First-principles data

LAK + defect scattering theory predicts that Pt on Si's site in TiSi [Pnma] (remark: not checked against measurements; only the initial slope, as a whole at.% may add far less) has a direction-averaged residual resistivity per atomic percent in the dilute limit of 140 μΩ cm per at.%.
HSE06 hybrid DFT predicts that W<sub>i</sub> in GaN (gallium mononitride) (net spin 1 μB at charge +5 and 0 μB at charge +4) (remark: an unsure charge correction; such values missed their lab check) has a ΔE<sub>rel</sub> at q = +5, initial geometry q = +4 of 0.67 eV, a S<sub>HR</sub> in charge state +5, from the geometry of charge state +4 of 16, a 1D effective phonon energy ħΩ, charge +5, +5/+4 CCD of 38 meV, a ΔE<sub>rel</sub> at q = +4, initial geometry q = +5 of 0.67 eV, a S<sub>HR</sub> in charge state +4, from the geometry of charge state +5 of 15 and a 1D effective phonon energy ħΩ, charge +4, +5/+4 CCD of 38 meV.